Q: What does PBEsol give for Sc substituting for Cu in SrCu2O2 (space group I41/amd, No. 141) (1 in 12)?
A: The ΔE_sub is -1.1 eV.

Q: What does HSE06 give for Co3Ga2Al (space group P4/mmm, No. 123)?
A: The density of states within about 0.2 eV of the Fermi energy is 0.254 states/eV per atom.

Task: estimate the r2SCAN+D3(BJ) result for In17BiAs18 (space group R3m, No. 160) (remark: doubtful).
Answer: maximum local spin moment 0.023 μB

Task: estimate the PBEsol result for WCoPt2 (space group Cmcm).
Answer: density of states within about 0.4 eV of the Fermi energy 0.893 states/eV per atom, DOS spin polarization near EF -15.07 %, maximum local spin moment 0.418 μB and E_mix (ref. WCo3 and WPt3, both P63/mmc) -0.353 meV per atom